NaZrS2 (R-3m): calculated and measured properties

Lattice constant c
- calculated, r2SCAN meta-GGA: 20.3 Å
- measured: 20.35 Å (Ia (α-NaFeO2 type), X-ray powder diffraction)

Lattice constant a
- calculated, r2SCAN meta-GGA: 3.676 Å
- measured: 3.666 Å (Ia (α-NaFeO2 type), X-ray powder diffraction)